DFT results

At the r2SCAN with HSE06 band edges level, the β-Ga$_{2}$O$_{3}$(100)–AuSn interface (remark: this method failed its lab check) shows an n-type Schottky barrier height of 0.58 eV and a p-type Schottky barrier height of 3.61 eV.

At the hybrid DFT (HSE06) level, NiAl(001) film on GaAs(001) substrate, Ge on the Ga site at the interface (sheet concentration of 1.56×10¹⁴ atoms/cm²) (remark: an idealized interface; the same calculation in r2SCAN failed its lab check on Si and Ge) shows an n-type Schottky barrier Φ$_{Bn}$ of 0.31 eV and a φ$_{B}$,p of 1.04 eV.

According to r2SCAN with HSE06 band edges, the diamond(111)–Nb$_{3}$Rh interface (remark: this method failed its lab check) has an n-type Schottky barrier height of 4.05 eV and a p-type Schottky barrier height of 1.25 eV.

According to r2SCAN with HSE06 band edges, the zinc oxide (10-10)–palladium hydride interface (remark: this method failed its lab check) has an n-type Schottky barrier height of 0.15 eV and a p-type Schottky barrier height of 2.35 eV.